Calculated properties

formula & system & method & remark & bond dissociation energy D_0 [eV] \\
\hline
splitting of a free HfCl$_{3}$(NSi$_{2}$H$_{6}$) molecule into neutral HfCl$_{2}$(NSi$_{2}$H$_{6}$) and Cl fragments & - & CCSD(T)//ωB97X-D3(BJ) & not checked against measurements & 5.27 \\
gas-phase dissociation Cu(nacnac)(NCMe) → Cu(nacnac) + MeCN & NCMe: acetonitrile, nacnac: N,N'-dimethyl-2,4-pentanediiminato & PBE0-D3(BJ)//ωB97X-D3(BJ) & not checked against measurements & 0.98 \\
gas-phase dissociation Ge(OH)(iPr-amd) → Ge(OH) + iPr-amd & iPr-amd: N,N'-diisopropylacetamidinato & r²SCAN-D4//ωB97X-D3(BJ) & not checked against measurements & 3.60 \\
gas-phase reaction GeH$_{3}$[N(SiMe3)2] → GeH$_{3}$ + N(SiMe3)2 & hmds: bis(trimethylsilyl)amido & PBE0-D3(BJ)//ωB97X-D3(BJ) & not checked against measurements & 3.66 \\
gas-phase dissociation Co(vtms)(CO)(NO) → Co(vtms)(NO) + CO & vtms: vinyltrimethylsilane & B2GP-PLYP-D3(BJ)//ωB97X-D3(BJ) & not checked against measurements & 1.71 \\
gas-phase dissociation LaCl2(OtBu) → LaCl(OtBu) + Cl & - & B2GP-PLYP-D3(BJ)//ωB97X-D3(BJ) & not checked against measurements & 5.24 \\
the gas-phase dissociation PH(NEtMe)2 → P(NEtMe)2 + H & - & B2GP-PLYP-D3(BJ)//ωB97X-D3(BJ) & not checked against measurements & 3.15 \\
gas-phase dissociation IrCp(CO)(thf) → Ir(CO)(thf) + Cp & thf: tetrahydrofuran & r²SCAN-D4//ωB97X-D3(BJ) & not checked against measurements & 2.76 \\
gas-phase dissociation Zr(NCO)(NMe2)3 → Zr(NMe2)3 + NCO & - & B2GP-PLYP-D3(BJ)//ωB97X-D3(BJ) & not checked against measurements & 5.66 \\
the gas-phase dissociation NbCl4(NEtMe) → NbCl4 + NEtMe & - & B2GP-PLYP-D3(BJ)//ωB97X-D3(BJ) & not checked against measurements & 2.77 \\
gas-phase reaction TeH[N(SiMe3)2] → TeH + N(SiMe3)2 & hmds: bis(trimethylsilyl)amido & r²SCAN-D4//ωB97X-D3(BJ) & not checked against measurements & 2.06 \\
gas-phase dissociation SbCl2(NEtMe) → SbCl(NEtMe) + Cl & - & ωB97M-V//ωB97X-D3(BJ) & not checked against measurements & 3.49 \\
splitting of a free TaCl$_{4}$(OSiH$_{3}$) molecule into neutral TaCl$_{3}$(OSiH$_{3}$) and Cl fragments & - & CCSD(T)//ωB97X-D3(BJ) & not checked against measurements & 3.85 \\
gas-phase dissociation Co(CO)2(NO)(PMe3) → Co(CO)2(NO) + PMe3 & - & r²SCAN-D4//ωB97X-D3(BJ) & not checked against measurements & 2.21 \\
gas-phase dissociation MgCl(NEtMe) → MgCl + NEtMe & - & B2GP-PLYP-D3(BJ)//ωB97X-D3(BJ) & not checked against measurements & 2.90 \\
gas-phase dissociation TeCl(NEt2) → Te(NEt2) + Cl & - & ωB97M-V//ωB97X-D3(BJ) & not checked against measurements & 2.74 \\